DFT results

compound  symmetry  system  functional  specific surface energy [J/m2]
O6Sr2TiZr  #87  (100)-oriented surface, 5.6 Å film  SevenNet-0+D3(BJ) (machine-learned potential)  1.10